Computed values

[r2SCAN] Cu5PSe4Cl2 (space group Amm2): energy spacing of the two uppermost valence bands = 0.06 eV